| crystal | symmetry | system | method | result |
|---|---|---|---|---|
| In7PAs6 | R3m | +1% [11-20] uniaxial strain | SCAN+rVV10 | calculated bandgap energy 0.00 eV |
| Al2PtPd | P4/mmm | - | MS1 | heat of formation -1.04 eV per atom |
| In2Ru4Lu5Y | I4/mmm | - | DFT (r2SCAN) | heat of formation -0.55 eV per atom |
| Pt2Hf2S2Te5Se | Cm | - | DFT-PBEsol | elastic Debye temperature θD 194.1 K |